1. orthorhombic SrAg3F6 (Cmmm, No. 65): HSE06 hybrid DFT calculated band gap 1.43 eV
2. monoclinic Li2SrNpCl8 (P2/m, No. 10): r²SCAN+U calculated band gap 2.28 eV
3. orthorhombic laughing gas (Pnma, No. 62): r²SCAN+rVV10 calculated band gap 6.34 eV
4. monoclinic Li3ErY2Te6 (C2/m, No. 12): HSE06 hybrid DFT (remark: 4f levels left out) calculated band gap 1.59 eV
5. monoclinic Sr3SnN (C2/m, No. 12): HSE06 hybrid DFT calculated band gap 0.49 eV
6. monoclinic C4H8Br2CuN2O4 (C2/c, No. 15): HSE06 hybrid DFT calculated band gap 2.98 eV
7. tetragonal Zr3Pd4Bi2Sb2 (I-42m, No. 121): r2SCAN meta-GGA calculated band gap 0.50 eV
8. orthorhombic Ba4InTaO8 (Cmmm, No. 65): HSE06 hybrid DFT calculated band gap 4.87 eV
9. vanthoffite (Na6Mg(SO4)4): r2SCAN meta-GGA calculated band gap 6.26 eV
10. orthorhombic Rb2MoF7 (Pmn21, No. 31): r²SCAN+U calculated band gap 1.72 eV
11. GaSbO3 (Cc): HSE06 hybrid DFT calculated band gap 3.42 eV
12. monoclinic BaAgScS3 (P21/m, No. 11): HSE06 hybrid DFT calculated band gap 1.66 eV
13. orthorhombic TlIn2NpO8 (Cmmm, No. 65): HSE06 hybrid DFT calculated band gap 2.62 eV
14. ScTaN2 (P63/mmc): HSE06 hybrid DFT calculated band gap 0.16 eV
15. WPt3 (Pmmn): r2SCAN meta-GGA calculated band gap 0.00 eV
16. rhombohedral Ta2MnCo3 (R-3m, No. 166): r2SCAN meta-GGA calculated band gap 0.00 eV